Computed values

| Crystal | Space group | Functional | Remark | ΔH_f [eV per atom] |
|---|---|---|---|---|
| Y2Cu2Ga | C2/c | optPBE-vdW | doubtful: it includes the strain energy of another functional's geometry | -0.42 |
| Al2YLa | No. 123 | vdW-DF3-opt1 | doubtful: it includes the strain energy of another functional's geometry | -0.42 |